Calculated properties

| crystal | symmetry | system | theory | remark | result |
|---|---|---|---|---|---|
| Cd2MnNiO4 | P3m1 | 1 + 1 superlattice | HSE06 | not the ground state | highest spin moment of any atom 3.842 μB |
| In2TeSe | - | 2D slab, two layers, turned 180°, Se over In | optB88-vdW | doubtful | E_vac − E_VBM 4.73 eV |
| SnS2 | - | 2D slab | PBEsol+D3(BJ) | - | electron affinity 5.55 eV |
| MnPtSe2 | No. 51 | - | PET-OMat-S (machine-learned potential) | doubtful: it relaxed to a cell whose proportions differ from the given one's by over 8% | V/N 19.4 Å^3/atom |